{"formula": "orthorhombic K2Cu5Te5", "sg": "Cmcm", "xc": "r²SCAN+rVV10", "Te 5p electron count per atom (filled states)": 4.7, "occupied Te 5p band centre relative to EF [eV]": -3.14}
{"formula": "orthorhombic IrAu2Sn6", "sg": "Immm", "xc": "DFT (r2SCAN)", "Ir 5d electron count per atom (filled states)": 8.2, "occupied Ir 5d band centre relative to EF [eV]": -3.03, "Au 5d electron count per atom (filled states)": 9.6, "occupied Au 5d band centre relative to EF [eV]": -5.55, "Sn 5s electron count per atom (filled states)": 1.6, "occupied Sn 5s band centre relative to EF [eV]": -7.42}
{"formula": "tetragonal Fr2TaSCl5", "sg": "I4mm", "xc": "r²SCAN+rVV10", "Ta 5d electron count per atom (filled states)": 3.4, "S 3p electron count per atom (filled states)": 4.6, "sulfur 3p band centre (filled states only, valence band top at zero) [eV]": -0.80, "Cl 3p electron count per atom (filled states)": 5.5, "chlorine 3p band centre (filled states only, valence band top at zero) [eV]": -2.00}
{"formula": "Rb3ScF6", "sg": "Fm-3m", "xc": "DFT (r2SCAN)", "Rb 4p electron count per atom (filled states)": 6.0, "rubidium 4p band centre (filled states only, valence band top at zero) [eV]": -7.11, "Sc 3d electron count per atom (filled states)": 1.1, "scandium 3d band centre (filled states only, valence band top at zero) [eV]": -1.41, "F 2p electron count per atom (filled states)": 5.7, "fluorine 2p band centre (filled states only, valence band top at zero) [eV]": -0.75}
{"formula": "CuCrTiS4", "sg": "Pnma", "xc": "DFT (r2SCAN)", "S 3p electron count per atom (filled states)": 4.7, "sulfur 3p band centre (filled states only, valence band top at zero) [eV]": -3.55}
{"formula": "monoclinic K3SmTb2S6", "sg": "C2/m", "xc": "r²SCAN+rVV10", "K 3p electron count per atom (filled states)": 6.0, "potassium 3p band centre (filled states only, valence band top at zero) [eV]": -12.68, "Sm 5d electron count per atom (filled states)": 1.8, "Tb 5d electron count per atom (filled states)": 1.8, "S 3p electron count per atom (filled states)": 4.9, "sulfur 3p band centre (filled states only, valence band top at zero) [eV]": -1.40}
{"formula": "rhombohedral Cs4PbF6", "sg": "R-3c", "xc": "DFT (r2SCAN)", "Cs 5p electron count per atom (filled states)": 5.9, "cesium 5p band centre (filled states only, valence band top at zero) [eV]": -6.63, "Pb 6s electron count per atom (filled states)": 1.8, "lead 6s band centre (filled states only, valence band top at zero) [eV]": -4.78, "Pb 6p electron count per atom (filled states)": 0.8, "lead 6p band centre (filled states only, valence band top at zero) [eV]": -3.23}
{"formula": "triclinic C11H13NO4", "sg": "P-1", "xc": "r²SCAN+rVV10", "C 2p electron count per atom (filled states)": 2.7, "carbon 2p band centre (filled states only, valence band top at zero) [eV]": -5.12, "H 1s electron count per atom (filled states)": 0.7, "hydrogen 1s band centre (filled states only, valence band top at zero) [eV]": -5.61, "O 2p electron count per atom (filled states)": 4.4, "oxygen 2p band centre (filled states only, valence band top at zero) [eV]": -3.71}
{"formula": "cubic NiIr2Te4", "sg": "Fd-3m", "xc": "DFT (r2SCAN)", "Te 5p electron count per atom (filled states)": 4.1, "occupied Te 5p band centre relative to EF [eV]": -4.09}
{"formula": "triclinic copper(II) triflate", "sg": "P-1", "xc": "r²SCAN+rVV10", "Cu 3d electron count per atom (filled states)": 9.2, "copper 3d band centre (filled states only, valence band top at zero) [eV]": -2.08, "C 2p electron count per atom (filled states)": 1.4, "carbon 2p band centre (filled states only, valence band top at zero) [eV]": -8.61, "S 3p electron count per atom (filled states)": 1.4, "sulfur 3p band centre (filled states only, valence band top at zero) [eV]": -6.94}
{"formula": "rhombohedral Na4NiCr3Se8", "sg": "R-3m", "xc": "DFT (r2SCAN)", "Ni 3d electron count per atom (filled states)": 8.5, "occupied Ni 3d band centre relative to EF [eV]": -2.35, "Cr 3d electron count per atom (filled states)": 4.7, "occupied Cr 3d band centre relative to EF [eV]": -2.16, "Se 4p electron count per atom (filled states)": 4.8, "occupied Se 4p band centre relative to EF [eV]": -2.74}
{"formula": "RbGaCr2O8", "sg": "C2/m", "xc": "DFT (r2SCAN)", "Cr 3d electron count per atom (filled states)": 3.9, "chromium 3d band centre (filled states only, valence band top at zero) [eV]": -3.63, "O 2p electron count per atom (filled states)": 4.7, "oxygen 2p band centre (filled states only, valence band top at zero) [eV]": -2.13}
{"formula": "rhombohedral ZnCr(BO3)2", "sg": "R-3", "xc": "r²SCAN+U", "O 2p electron count per atom (filled states)": 5.0, "oxygen 2p band centre (filled states only, valence band top at zero) [eV]": -3.58}
{"formula": "rhombohedral TlAg2RuCl6", "sg": "R-3", "xc": "r²SCAN+rVV10", "Tl 6s electron count per atom (filled states)": 1.9, "thallium 6s band centre (filled states only, valence band top at zero) [eV]": -4.33, "Tl 6p electron count per atom (filled states)": 0.8, "Ag 4d electron count per atom (filled states)": 9.9, "silver 4d band centre (filled states only, valence band top at zero) [eV]": -2.38, "Ru 4d electron count per atom (filled states)": 6.6}
{"formula": "monoclinic C10H4N4S2", "sg": "P21/c", "xc": "r²SCAN+rVV10", "C 2p electron count per atom (filled states)": 2.7, "carbon 2p band centre (filled states only, valence band top at zero) [eV]": -5.08, "H 1s electron count per atom (filled states)": 0.7, "hydrogen 1s band centre (filled states only, valence band top at zero) [eV]": -5.84, "N 2p electron count per atom (filled states)": 3.6, "nitrogen 2p band centre (filled states only, valence band top at zero) [eV]": -3.66}
{"formula": "monoclinic NaTl2In3Cl6", "sg": "C2/m", "xc": "r²SCAN+rVV10", "Tl 6s electron count per atom (filled states)": 1.9, "thallium 6s band centre (filled states only, valence band top at zero) [eV]": -4.25, "Tl 6p electron count per atom (filled states)": 0.9, "In 5s electron count per atom (filled states)": 1.8, "indium 5s band centre (filled states only, valence band top at zero) [eV]": -2.65, "In 5p electron count per atom (filled states)": 0.9}
{"formula": "tetragonal Zr2FeCoIr2Al2", "sg": "P-4m2", "xc": "DFT (r2SCAN)", "Zr 4d electron count per atom (filled states)": 3.1, "occupied Zr 4d band centre relative to EF [eV]": -3.22, "Fe 3d electron count per atom (filled states)": 7.0, "occupied Fe 3d band centre relative to EF [eV]": -1.57, "Co 3d electron count per atom (filled states)": 7.8, "occupied Co 3d band centre relative to EF [eV]": -2.17}
{"formula": "Be2MnBr6", "sg": "Ibam", "xc": "r²SCAN+U+rVV10", "Mn 3d electron count per atom (filled states)": 5.2, "manganese 3d band centre (filled states only, valence band top at zero) [eV]": -2.90, "Br 4p electron count per atom (filled states)": 5.3, "bromine 4p band centre (filled states only, valence band top at zero) [eV]": -1.77}
{"formula": "monoclinic Mg17CoAl11", "sg": "Cm", "xc": "DFT (r2SCAN)", "Co 3d electron count per atom (filled states)": 8.2, "occupied Co 3d band centre relative to EF [eV]": -1.48, "Al 3p electron count per atom (filled states)": 3.1, "occupied Al 3p band centre relative to EF [eV]": -3.17}
{"formula": "orthorhombic CoGa2TeO8", "sg": "Cmmm", "xc": "r²SCAN+U", "Co 3d electron count per atom (filled states)": 6.9, "cobalt 3d band centre (filled states only, valence band top at zero) [eV]": -3.69, "Ga 4s electron count per atom (filled states)": 0.5, "gallium 4s band centre (filled states only, valence band top at zero) [eV]": -6.33, "Ga 4p electron count per atom (filled states)": 0.7, "gallium 4p band centre (filled states only, valence band top at zero) [eV]": -4.35}
{"formula": "monoclinic C10H18N2O8Zn", "sg": "P21/c", "xc": "r²SCAN+rVV10", "N 2p electron count per atom (filled states)": 2.9, "nitrogen 2p band centre (filled states only, valence band top at zero) [eV]": -5.16, "H 1s electron count per atom (filled states)": 0.6, "hydrogen 1s band centre (filled states only, valence band top at zero) [eV]": -6.29, "Zn 3d electron count per atom (filled states)": 10, "zinc 3d band centre (filled states only, valence band top at zero) [eV]": -4.69}
{"formula": "CaGdGa3O7", "sg": "Cmm2", "xc": "DFT (r2SCAN)", "Gd 5d electron count per atom (filled states)": 1.1, "gadolinium 5d band centre (filled states only, valence band top at zero) [eV]": -2.19, "Gd 4f electron count per atom (filled states)": 7.1, "gadolinium 4f band centre (filled states only, valence band top at zero) [eV]": -2.47, "Ga 4s electron count per atom (filled states)": 0.5, "gallium 4s band centre (filled states only, valence band top at zero) [eV]": -4.97}
{"formula": "monoclinic BiSnSe", "sg": "Cm", "xc": "r²SCAN+rVV10", "Bi 6s electron count per atom (filled states)": 1.8, "occupied Bi 6s band centre relative to EF [eV]": -11.00, "Bi 6p electron count per atom (filled states)": 3.0, "occupied Bi 6p band centre relative to EF [eV]": -2.85, "Sn 5s electron count per atom (filled states)": 1.8, "occupied Sn 5s band centre relative to EF [eV]": -6.50}
{"formula": "tetragonal MgTiAuIn", "sg": "P4mm", "xc": "DFT (r2SCAN)", "In 5p electron count per atom (filled states)": 2.7, "occupied In 5p band centre relative to EF [eV]": -3.09}
{"formula": "tetragonal SrTi2Sb2O", "sg": "P4/mmm", "xc": "DFT (r2SCAN)", "Ti 3d electron count per atom (filled states)": 2.7, "occupied Ti 3d band centre relative to EF [eV]": -2.43, "Sb 5s electron count per atom (filled states)": 1.7, "occupied Sb 5s band centre relative to EF [eV]": -9.50, "Sb 5p electron count per atom (filled states)": 4.2, "occupied Sb 5p band centre relative to EF [eV]": -2.59}
{"formula": "orthorhombic ScTiIr", "sg": "Pnma", "xc": "DFT (r2SCAN)", "Sc 3d electron count per atom (filled states)": 1.8, "occupied Sc 3d band centre relative to EF [eV]": -2.03, "Ti 3d electron count per atom (filled states)": 2.9, "occupied Ti 3d band centre relative to EF [eV]": -2.00, "Ir 5d electron count per atom (filled states)": 8.0, "occupied Ir 5d band centre relative to EF [eV]": -3.16}
{"formula": "trigonal WMoTeSe3", "sg": "P3m1", "xc": "r²SCAN+rVV10", "Te 5p electron count per atom (filled states)": 4.0, "tellurium 5p band centre (filled states only, valence band top at zero) [eV]": -3.27, "Se 4p electron count per atom (filled states)": 4.2, "selenium 4p band centre (filled states only, valence band top at zero) [eV]": -3.93}
{"formula": "BaMgPt2Zn", "sg": "I-4m2", "xc": "DFT (r2SCAN)", "Ba 5p electron count per atom (filled states)": 6.0, "occupied Ba 5p band centre relative to EF [eV]": -13.43, "Pt 5d electron count per atom (filled states)": 9.5, "occupied Pt 5d band centre relative to EF [eV]": -3.05, "Zn 3d electron count per atom (filled states)": 10, "occupied Zn 3d band centre relative to EF [eV]": -7.20}
{"formula": "monoclinic PtRhF6", "sg": "C2", "xc": "DFT (r2SCAN)", "Pt 5d electron count per atom (filled states)": 7.8, "platinum 5d band centre (filled states only, valence band top at zero) [eV]": -3.16, "Rh 4d electron count per atom (filled states)": 7.0, "rhodium 4d band centre (filled states only, valence band top at zero) [eV]": -2.44, "F 2p electron count per atom (filled states)": 5.5, "fluorine 2p band centre (filled states only, valence band top at zero) [eV]": -5.21}
{"formula": "orthorhombic Rh2GeAs", "sg": "Pmc21", "xc": "DFT (r2SCAN)", "As 4s electron count per atom (filled states)": 1.6, "occupied As 4s band centre relative to EF [eV]": -12.11, "As 4p electron count per atom (filled states)": 3.3, "occupied As 4p band centre relative to EF [eV]": -4.62}
{"formula": "BaLa3Ag4", "sg": "P4/mmm", "xc": "DFT (r2SCAN)", "Ba 5p electron count per atom (filled states)": 5.9, "occupied Ba 5p band centre relative to EF [eV]": -14.00, "La 5d electron count per atom (filled states)": 2.4, "occupied La 5d band centre relative to EF [eV]": -1.64, "La 4f electron count per atom (filled states)": 0.1, "occupied La 4f band centre relative to EF [eV]": -1.48}
{"formula": "LiBe2AsH2", "sg": "P21/m", "xc": "DFT (r2SCAN)", "As 4s electron count per atom (filled states)": 1.4, "arsenic 4s band centre (filled states only, valence band top at zero) [eV]": -9.60, "As 4p electron count per atom (filled states)": 3.9, "arsenic 4p band centre (filled states only, valence band top at zero) [eV]": -1.60, "H 1s electron count per atom (filled states)": 1.0, "hydrogen 1s band centre (filled states only, valence band top at zero) [eV]": -5.03}